DFT results

crystal & space group & system & experiment & theory & remark & net magnetic moment [μB per atom] \\
\hline
NiCoRh$_6$ & P4/mmm & (1+1) SL & - & PBEsol+SOC & - & 0.54 \\
MnCaSbH & P4/nmm & - & - & r²SCAN & not the ground state & 0.87 \\
Co$_2$Rh$_2$RuAg & Pm & (2+2) SL & - & LDA & - & 0.55 \\
PdErAsP & P4/nmm & - & - & PBEsol+U & doubtful: the run may have ended in a false, metastable or unconverged electronic or spin state & 0.56 \\
Pt$_2$CoFe & Pmm2 & - & - & LDA (VWN) & - & 1.30 \\
Mn$_2$SSe$_2$ & - & 2D sheet, parallel-stacked bilayer, Se on top of S & - & HSE12s & - & 1.60 \\
Fe$_7$ZrHf & C2/m & (2+2) SL & - & GGA-PBEsol & - & 1.45 \\
HfFeAg4 & F-43m & - & - & HSE & - & 0.31 \\
MnSe (manganese monoselenide) & P6$_3$/mmc & - & - & HSE & not the ground state & 2.46 \\
CdI2-type vanadium(IV) telluride & - & - & - & LDA (VWN) & - & 0.16 \\
MnSnNi6 & P4/mmm & 1 + 1 superlattice & - & LDA (VWN) & - & 0.53 \\
Fe$_2$B (iron hemiboride) & I4/mcm & - & saturation moment per atom = 1.27 μB (CuAl2 type) & v2-sregTM & - & 1.29 \\